Compound & Symmetry & System & Method & Remark & Formation energy [eV] \\
\hline
orthorhombic Cu2PdSe4 & #74 & point defect v(Pd)^0, relative to the pure elements, supercell of 28 atoms & LDA & doubtful: it includes the strain energy of another functional's geometry & 2.43 \\